Computed values

| compound | space group | case | functional | remark | result |
|---|---|---|---|---|---|
| polar orthorhombic (Pca21) Hf0.5Zr0.5O2 with uncompensated vacancies on 1.56% of the O sites | - | clamped to the polar phase's (111) plane at +2% biaxial strain, in its own lowest orientation, one quasi-random Hf16Zr16O63 cell | DFT (r2SCAN) | not checked against measurements | energy relative to the polar Pca21 film 0.0 meV per formula unit |
| WN | Pm-3m | dissolved Na, rich limits set by the pure elements or spontaneous vacancies, ignoring other compounds | PBEsol on r2SCAN geometries | not checked against measurements | equilibrium activation energy of diffusion as an interstitial, from its most stable site (W-rich) 6.94 eV; equilibrium activation energy of diffusion as an interstitial, from its most stable site (N-rich) 6.94 eV |